When ZrCoNi4 in F-43m (at 2.5 GPa) is calculated with LDA (VWN), the mean density of states in a window of roughly ±0.2 eV centred on E$_F$ is 1.409 states/eV per atom, the electron spin polarization in an energy window around E$_F$ is -58.52 % and the maximum local spin moment is 1.535 μ_B.

We ran r²SCAN on Al$_4$InP$_3$As$_2$ in R3m (at a pressure of 3 GPa) (remark: without LO-TO splitting) and found that its maximum zone-center phonon frequency (no LO-TO splitting) is 482 cm^-1.

When Pb$_2$ZrS$_3$Se$_3$ in P3m1 is calculated with r²SCAN (remark: doubtful: it includes the strain energy of another functional's geometry), the E$_{form}$ is -0.64 eV atom⁻¹.

When CrAl in Pm-3m is calculated with SevenNet-l3i5 (machine-learned potential) (remark: not the ground state; without LO-TO splitting), the maximum zone-center phonon frequency (no LO-TO splitting) is 338 cm^-1.

When clausthalite (PbSe) (+1.2% biaxial strain parallel to (110)) is calculated with PBEsol, the crystal density is 8.238 g/cm3, the average nearest-neighbor distance ⟨d$_{NN}$⟩ is 3.057 angstrom, the shortest Se–neighbor distance in the first coordination shell is 3.057 angstrom, the longest center-to-vertex distance in the Se coordination polyhedron is 3.088 angstrom and the relative change in the (110) interplanar spacing is -0.877 %. Measurements on unstrained PbSe (clausthalite, cubic, Fm-3m) find a density of 8.1 g/cm³ (single crystal).

We ran optB88-vdW on SrAg2S2 in P-3m1 and found that its frequency of the lowest Γ-point optical mode (negative values denote imaginary frequencies) is 63.76 cm^-1.

When IrNaS$_2$ in P6$_3$/mmc is calculated with PBEsol, the E$_{form}$ is -0.71 eV atom⁻¹.

When tetragonal WSrO$_4$ is calculated with LDA, the mean atomic volume is 13.8 Å³/atom.

We ran r²SCANh on MgSn$_2$Pb$_2$Te$_5$ in R3m and found that its theoretical direct band gap is 0.971 eV.

We ran vdW-DF2 on antiperovskite SnCa$_3$O in Pm$\bar{3}$m (-0.75% biaxial strain parallel to (111)) and found that its frequency of the lowest Γ-point optical mode (negative values denote imaginary frequencies) is 101.9 cm^-1.

We ran LDA on HfSi$_2$GeO$_8$ in Cmmm and found that its theoretical VBM–CBM gap is 3.10 eV.

We ran HSE12s on CaNaCs$_2$F$_6$ in Fm$\bar{3}$m (at a pressure of 6 GPa) and found that its mean atomic volume is 16.1 Å³/atom.